Computed values

| Formula | Space group | Case | Theory | Result |
|---|---|---|---|---|
| orthorhombic Zr2Co2Ag | No. 71 | +1.5% biaxial strain in the (001) plane | PBEsol+DMFT | largest lasting moment of a d shell in the paramagnet 0.249 μB; largest instantaneous moment of a d shell 1.456 μB; mass enhancement of the quasiparticles 1.316 |
| cubic perovskite SrFeO3 | Pm-3m | - | PBEsol+DMFT | largest lasting moment of a d shell in the paramagnet 3.702 μB; largest instantaneous moment of a d shell 3.869 μB |
| hexagonal Ti2V3CN4 | No. 187 | - | PBEsol+DMFT | largest lasting moment of a d shell in the paramagnet 0.196 μB; largest instantaneous moment of a d shell 1.675 μB; mass enhancement of the quasiparticles 1.230 |
| LaCoP | I41md | +1.6% biaxial strain in the (001) plane | PBEsol+DMFT | largest lasting moment of a d shell in the paramagnet 0.363 μB; largest instantaneous moment of a d shell 1.459 μB; mass enhancement of the quasiparticles 1.466 |